Calculated properties

Compound & Space group & System & experiment & Functional & Remark & Result \\
\hline
chalcopyrite CaGeN$_2$ & - & Na atom occupying a Ca lattice site & - & the study of a defect (r2SCAN, against HSE06's band edges, with one trapped carrier's self-interaction removed) & - & E$_f$(defect) at E$_F$ = (E$_V$ + E$_C$)/2 for the most favorable chemical potentials 0.41 eV \\
ThPtIn & P-62m & - & - & r2SCAN & - & theoretical band gap 0.00 eV \\
CePd3S4 & Pm-3n, No. 223 & - & - & r2SCAN & the magnetic order is undecided & total magnetic moment per atom 0.00 μ_B/atom \\
molybdomenite (O$_3$PbSe) & - & - & band gap 3.17 eV & an optimally tuned hybrid with spin-orbit coupling & - & theoretical band gap 4.42 eV \\